DFT results

Calculations on tetragonal BaFe2As2 (I4/mmm) with PBEsol yield an energy of formation of -0.6 eV per atom. Calculations on Y2BiNiO6 (Fmmm) with r2SCAN+U+rVV10 yield a largest atomic moment of 1.57 μB, a magnetisation of 0.00 T, a size of the spin polarisation at Fermi level of 0.00 % and a lead of parallel spins over the best other order of -40 meV per magnetic atom. Calculations on MgTi4Fe2 (I4/mmm) with r²SCAN yield a volume of 16 Å³ per atom. Calculations on monoclinic BaLa5Ga3 intermetallic (P21/m, no. 11) with r²SCAN yield an energy of formation of -0.5 eV per atom. Calculations on orthorhombic iron aluminum silicide (FeAlSi2) (Cmcm, no. 63) with r²SCAN yield a volume of 13 Å³ per atom. With r2SCAN+U, we obtain for tetragonal CuZnMnGaO4 (I-4, no. 82) a shear modulus of 30 GPa and a Young's modulus of 83 GPa. With r2SCAN+rVV10, we obtain for monoclinic ruthenium palladium phosphide (RuPd3P5) (P21/c, no. 14) a net moment of 0.0 μB per atom. With r2SCAN+rVV10, we obtain for monoclinic titanium nickel phosphide (Ti2Ni4P3) (Pm, no. 6) (remark: the magnetic order is undecided) a largest atomic moment of 0.18 μB, a magnetisation of 0.03 T and a size of the spin polarisation at Fermi level of 7 %.